[GGA-PBEsol] AgCu₂In (F-43m), at 2 GPa: density of states within about 0.2 eV of the Fermi level = 0.264 states/eV per atom, mean Fermi velocity = 12.89 10⁵ m/s
[GGA-PBE] BaHfZn₂ (P4/mmm), +2% uniaxial strain along [110]: density of states within about 0.2 eV of the Fermi level = 0.648 states/eV per atom, uniaxial stress, positive in tension = 1.831 GPa